Relaxed structures from a DFT study of Si on Zr's site in ZrO2 (P21/c)

They can include metastable forms, forms that only their symmetry keeps from distorting, and reference structures, such as a clean host or a free molecule. Many lattices were held, and may come from another functional. Learned potentials proposed many of the starting structures, and made any amorphous part.

A supercell with the defect (48 O, 1 Si and 23 Zr atoms, charge -1, net moment 1 μB), relaxed in r2SCAN:
72
Lattice="-6.0151 5.2249 5.2704 -6.0151 -5.2249 5.2704 3.43 0 10.5114" pbc="T T T"
O -3.499 0.941 3.476
Zr -1.738 -0.252 3.733
Zr -4.695 -2.828 4.154
Si -4.1 2.22 4.351
O -2.945 -1.738 4.452
O -1.091 1.258 5.135
O -5.721 -1.293 5.383
O -0.627 -1.282 5.387
O -5.871 4.038 5.451
O -3.882 1.7 5.946
O -3.919 -3.498 6.079
Zr -2.213 -2.391 6.376
Zr -5.172 0.215 6.789
Zr 0.072 0.195 6.797
O -3.398 -0.868 7.07
O -6.683 -3.879 7.777
O -1.51 1.346 7.755
O -6.706 1.346 7.855
O -6.196 -1.331 8.011
O -1.08 -1.341 8.023
O -6.199 3.878 8.043
O -4.318 0.951 8.627
O -4.348 -4.347 8.702
O 0.836 0.876 8.684
O -9.531 0.828 8.76
Zr -7.785 -0.193 8.993
Zr -2.635 -0.209 8.98
Zr -5.534 -2.849 9.415
Zr -5.537 2.393 9.449
O -8.908 -1.86 9.681
O -3.841 -1.702 9.713
O -3.816 3.514 9.734
O -1.922 1.283 10.347
O -7.125 1.264 10.432
O -6.651 -1.265 10.648
O -1.517 -1.253 10.644
O -4.78 -3.51 11.319
O -4.771 1.702 11.306
O 0.378 1.747 11.33
Zr -3.067 -2.377 11.647
Zr -3.007 2.823 11.647
Zr -8.125 -2.383 11.681
Zr -11.142 0.217 12.042
Zr -0.854 0.237 12.033
Zr -5.955 0.237 12.069
O -9.395 -0.918 12.331
O -4.292 -0.929 12.367
O 0.886 -0.859 12.381
O -4.319 4.255 12.375
O -2.496 1.216 12.882
O -2.395 -3.849 13.037
O -7.553 1.341 13.049
O -1.966 3.964 13.14
O -7.052 -1.346 13.272
O -1.898 -1.332 13.274
O -5.221 0.895 13.971
Zr -8.639 -0.228 14.266
Zr -3.434 -0.141 14.269
Zr -3.432 4.937 14.257
Zr -6.342 -2.833 14.676
Zr -6.416 2.39 14.713
O -4.643 -1.71 14.98
O -4.713 3.496 14.993
O -2.819 -3.925 15.65
O -8.011 1.258 15.673
O -2.966 1.171 15.814
O -7.464 -1.273 15.86
O -5.707 1.782 16.633
Zr -3.911 -2.384 16.867
Zr -3.911 2.828 16.861
Zr -6.864 0.188 17.319
O -5.086 -0.853 17.6

A supercell with the defect (48 O, 1 Si and 23 Zr atoms, charge -1, net moment 1 μB), relaxed in HSE06:
72
Lattice="-6.0151 5.2249 5.2704 -6.0151 -5.2249 5.2704 3.43 0 10.5114" pbc="T T T"
O -3.479 0.953 3.456
Zr -1.737 -0.259 3.729
Zr -4.691 -2.827 4.153
Si -4.08 2.211 4.352
O -2.954 -1.721 4.471
O -1.076 1.258 5.127
O -5.733 -1.296 5.387
O -0.638 -1.284 5.392
O -5.899 4.056 5.462
O -3.864 1.677 5.936
O -3.907 -3.516 6.057
Zr -2.218 -2.39 6.373
Zr -5.176 0.211 6.792
Zr 0.076 0.196 6.798
O -3.412 -0.89 7.091
O -1.498 1.346 7.747
O -6.67 -3.879 7.769
O -6.697 1.34 7.852
O -6.207 -1.33 8.015
O -1.096 -1.34 8.029
O -6.209 3.875 8.049
O -4.31 0.965 8.61
O -4.337 -4.329 8.682
O -9.519 0.844 8.738
O 0.845 0.895 8.664
Zr -7.786 -0.191 8.986
Zr -2.643 -0.213 8.978
Zr -5.53 -2.852 9.418
Zr -5.534 2.388 9.451
O -8.909 -1.852 9.7
O -3.853 -1.686 9.733
O -3.828 3.531 9.752
O -1.912 1.28 10.338
O -7.113 1.265 10.425
O -6.659 -1.266 10.656
O -1.528 -1.256 10.651
O -4.767 -3.528 11.301
O -4.761 1.683 11.286
O 0.387 1.729 11.31
Zr -3.071 -2.376 11.646
Zr -3.015 2.826 11.645
Zr -8.125 -2.382 11.684
Zr -11.139 0.221 12.042
Zr -0.853 0.236 12.031
Zr -5.949 0.237 12.07
O -9.403 -0.932 12.347
O -4.3 -0.945 12.386
O 0.877 -0.876 12.397
O -4.34 4.234 12.395
O -2.487 1.213 12.87
O -2.38 -3.841 13.029
O -7.541 1.34 13.041
O -1.988 3.985 13.127
O -7.065 -1.345 13.277
O -1.908 -1.326 13.281
O -5.21 0.913 13.951
Zr -8.644 -0.23 14.263
Zr -3.437 -0.139 14.267
Zr -3.441 4.939 14.255
Zr -6.343 -2.833 14.68
Zr -6.413 2.388 14.711
O -4.656 -1.694 14.997
O -4.725 3.51 15.007
O -2.808 -3.917 15.64
O -7.999 1.257 15.663
O -2.961 1.165 15.817
O -7.477 -1.276 15.863
O -5.698 1.766 16.61
Zr -3.917 -2.383 16.861
Zr -3.917 2.828 16.854
Zr -6.864 0.189 17.319
O -5.098 -0.87 17.617

A supercell with the defect (48 O, 1 Si and 23 Zr atoms, charge -1, net moment 1 μB), relaxed in PBEsol:
72
Lattice="-6.0151 5.2249 5.2704 -6.0151 -5.2249 5.2704 3.43 0 10.5114" pbc="T T T"
O -3.502 0.944 3.47
Zr -1.741 -0.254 3.736
Zr -4.696 -2.836 4.155
Si -4.135 2.229 4.354
O -2.951 -1.733 4.46
O -1.088 1.258 5.137
O -5.726 -1.292 5.383
O -0.629 -1.28 5.388
O -5.865 4.034 5.448
O -3.876 1.697 5.959
O -3.913 -3.504 6.072
Zr -2.21 -2.385 6.374
Zr -5.173 0.221 6.791
Zr 0.071 0.202 6.798
O -3.404 -0.877 7.078
O -6.68 -3.878 7.778
O -6.704 1.344 7.849
O -1.506 1.346 7.756
O -6.199 -1.333 8.011
O -1.081 -1.343 8.023
O -6.204 3.878 8.044
O -4.317 0.948 8.629
O -4.343 -4.343 8.698
O -9.523 0.837 8.749
O 0.843 0.88 8.677
Zr -7.784 -0.201 8.991
Zr -2.634 -0.218 8.98
Zr -5.536 -2.855 9.417
Zr -5.539 2.386 9.449
O -8.914 -1.849 9.692
O -3.844 -1.702 9.721
O -3.821 3.516 9.738
O -1.92 1.28 10.346
O -7.121 1.263 10.43
O -6.651 -1.264 10.648
O -1.518 -1.255 10.645
O -4.774 -3.513 11.315
O -4.768 1.703 11.305
O 0.383 1.741 11.322
Zr -3.065 -2.37 11.646
Zr -3.007 2.828 11.644
Zr -8.126 -2.377 11.679
Zr -11.144 0.224 12.046
Zr -0.856 0.243 12.034
Zr -5.956 0.242 12.07
O -9.398 -0.919 12.341
O -4.293 -0.931 12.373
O 0.881 -0.864 12.387
O -4.319 4.253 12.381
O -2.494 1.218 12.882
O -2.393 -3.851 13.037
O -7.548 1.341 13.049
O -1.961 3.955 13.148
O -7.053 -1.346 13.274
O -1.901 -1.334 13.274
O -5.212 0.898 13.967
Zr -8.636 -0.236 14.265
Zr -3.429 -0.15 14.27
Zr -3.431 4.933 14.257
Zr -6.344 -2.841 14.676
Zr -6.415 2.381 14.713
O -4.647 -1.706 14.984
O -4.716 3.502 15
O -2.816 -3.928 15.65
O -8.005 1.256 15.673
O -2.939 1.185 15.801
O -7.469 -1.273 15.863
O -5.695 1.77 16.623
Zr -3.911 -2.377 16.867
Zr -3.91 2.837 16.864
Zr -6.868 0.194 17.318
O -5.094 -0.86 17.607

A supercell with the defect (48 O, 1 Si and 23 Zr atoms, charge -1, net moment 1 μB), relaxed in RPBE:
72
Lattice="-6.0151 5.2249 5.2704 -6.0151 -5.2249 5.2704 3.43 0 10.5114" pbc="T T T"
O -3.532 0.928 3.506
Zr -1.747 -0.244 3.734
Zr -4.695 -2.834 4.156
O -2.933 -1.759 4.428
Si -4.158 2.242 4.36
O -1.104 1.259 5.141
O -5.711 -1.288 5.38
O -0.616 -1.275 5.383
O -5.828 4.012 5.435
O -3.902 1.732 5.978
O -3.932 -3.475 6.105
Zr -2.208 -2.386 6.377
Zr -5.171 0.22 6.79
Zr 0.072 0.201 6.799
O -3.38 -0.844 7.046
O -6.695 -3.877 7.782
O -1.52 1.348 7.762
O -6.716 1.35 7.853
O -6.184 -1.336 8.009
O -1.063 -1.346 8.02
O -6.193 3.879 8.037
O -4.362 -4.37 8.726
O -4.333 0.925 8.657
O 0.827 0.853 8.709
O -9.544 0.808 8.784
Zr -7.786 -0.2 8.996
Zr -2.629 -0.214 8.981
Zr -5.537 -2.853 9.415
Zr -5.541 2.391 9.45
O -8.919 -1.859 9.667
O -3.824 -1.726 9.69
O -3.803 3.49 9.71
O -7.137 1.261 10.436
O -1.933 1.281 10.354
O -6.642 -1.263 10.64
O -1.503 -1.25 10.642
O -4.792 -3.488 11.342
O -4.786 1.728 11.334
O 0.365 1.769 11.353
Zr -3.061 -2.375 11.646
Zr -3 2.822 11.648
Zr -8.127 -2.381 11.676
Zr -11.142 0.213 12.044
Zr -0.856 0.246 12.039
Zr -5.958 0.239 12.071
O -9.38 -0.895 12.315
O -4.279 -0.91 12.343
O 0.898 -0.834 12.359
O -4.289 4.284 12.351
O -2.503 1.227 12.898
O -2.407 -3.857 13.043
O -7.563 1.345 13.056
O -1.933 3.93 13.162
O -7.039 -1.349 13.27
O -1.888 -1.339 13.269
O -5.232 0.872 13.998
Zr -8.636 -0.233 14.267
Zr -3.426 -0.144 14.271
Zr -3.417 4.928 14.258
Zr -6.342 -2.839 14.675
Zr -6.415 2.385 14.718
O -4.627 -1.732 14.957
O -4.696 3.479 14.976
O -2.828 -3.94 15.657
O -8.018 1.255 15.681
O -2.949 1.188 15.799
O -7.454 -1.269 15.862
O -5.712 1.797 16.659
Zr -3.909 -2.381 16.87
Zr -3.905 2.835 16.865
Zr -6.865 0.188 17.321
O -5.073 -0.833 17.58
